Calculated properties

Calculations on WAlN2 (space group P3m1, #156) with DFT (LDA) (remark: doubtful: it includes the strain energy of another functional's geometry) yield a formation enthalpy of -0.9 eV/atom.